{"formula": "CdBeS2", "sg": "Pna21", "xc": "hybrid DFT (HSE06)", "energy of formation [eV per atom]": -0.95}
{"formula": "Nb2Mo3O14", "sg": "Imm2", "xc": "r2SCAN+rVV10", "energy of formation [eV per atom]": -2.37}
{"formula": "Y₆In₃O₂", "sg": "I4/mmm, no. 139", "xc": "r2SCAN+rVV10", "energy of formation [eV per atom]": -1.51}
{"formula": "Ni2W4O11Te2", "sg": "I4/mmm", "xc": "DFT (r2SCAN)", "energy of formation [eV per atom]": -1.81}
{"formula": "Ra₂InPaO₆", "sg": "Fm3̄m, no. 225", "xc": "DFT (r2SCAN)", "energy of formation [eV per atom]": -3.09}
{"formula": "Nb₄C₃", "sg": "Pm3̄m, no. 221", "xc": "DFT (r2SCAN)", "energy of formation [eV per atom]": -0.50}
{"formula": "Y₂ZnF₈", "sg": "I4̄, no. 82", "xc": "DFT (r2SCAN)", "energy of formation [eV per atom]": -3.89}
{"formula": "Nb4Ru5Sn4", "sg": "P-43m", "xc": "DFT (r2SCAN)", "energy of formation [eV per atom]": -0.28}
{"formula": "rock-salt TiN", "xc": "DFT (r2SCAN)", "energy of formation [eV per atom]": -1.95, "experiment": "formation enthalpy -336.4 kJ/mol (cubic, 298 K)"}
{"formula": "orthorhombic perovskite ZnGeO₃", "xc": "r2SCANh", "energy of formation [eV per atom]": -1.70}
{"formula": "Ba₂CeN₂", "sg": "P4/nmm, no. 129", "xc": "r2SCAN+rVV10", "energy of formation [eV per atom]": -0.95}
{"formula": "ReSeS", "sg": "F-43m", "xc": "r2SCAN+rVV10", "energy of formation [eV per atom]": -0.57}
{"formula": "Ta3Co3Sb4", "sg": "I-43d", "xc": "r2SCAN+rVV10", "energy of formation [eV per atom]": -0.04}
{"formula": "RbBa₂PCl₂", "sg": "P6₃/mmc, no. 194", "xc": "r2SCAN+rVV10", "energy of formation [eV per atom]": -2.08}
{"formula": "CsNaSi2", "sg": "I41/acd", "xc": "r2SCAN+rVV10", "energy of formation [eV per atom]": -0.07}
{"formula": "Ni₃O₂(BO₃)", "sg": "Pbam, no. 55", "xc": "r2SCAN+U", "energy of formation [eV per atom]": -1.61}